First-principles data

PET-OMAD-S (machine-learned potential) predicts that tetragonal PtCu5 (P4/mmm) has an energy of formation of -0.05 eV/atom.
r²SCAN-L gives tetragonal VZnBi (I4/mmm) an energy of formation of 0.11 eV/atom.
SG4 gives cubic Zn7Al (Fm-3m) an energy of formation of 0.02 eV/atom.
DFT-LDA predicts that rhombohedral Sc6MoO12 (R-3) (remark: doubtful: it includes the strain energy of another functional's geometry) has an energy of formation of -3.61 eV/atom.
DFT (PBEsol) gives tetragonal Ba2Pd4Zn3Ga (P-4m2) an energy of formation of -0.52 eV/atom.
r2SCAN meta-GGA gives rhombohedral K4BeAsP (R3m) an energy of formation of -0.54 eV/atom.
DFT-LDA gives VPt2Se5Te (P3m1) (remark: doubtful: it includes the strain energy of another functional's geometry) an energy of formation of -0.35 eV/atom.
DFT-LDA gives tetragonal K2GeBr4 (I4/mmm) (remark: doubtful: it includes the strain energy of another functional's geometry) an energy of formation of -1.46 eV/atom.